{"formula": "bare Ru(0001) versus β-Si3N4(0001) with 6.0 OH and 6.0 NH per nm²", "case": "initial uptake of bis(ethylcyclopentadienyl)ruthenium after the inhibitor aniline (100 Pa; a layer with a one-molecule gap in each cell wherever it stays), precursor at 10 Pa", "xc": "transition-state theory on optB88-vdW//r2SCAN+rVV10 (no better than guessing on published processes)", "remark": "r2SCAN+rVV10 missed its lab check on sticking probabilities; first steps on ideal surfaces, not a film's selectivity; the slab has a lower form; this approach missed its lab check on selectivity; uptake on Ru(0001) may be too high", "log₁₀ of the uptake-rate ratio of Ru(0001) to hydroxylated Si₃N₄ at 150 °C": 19.1, "log₁₀ of the uptake-rate ratio of Ru(0001) to hydroxylated Si₃N₄ at 250 °C": 15.2, "log₁₀ of the uptake-rate ratio of Ru(0001) to hydroxylated Si₃N₄ at 350 °C": 12.5}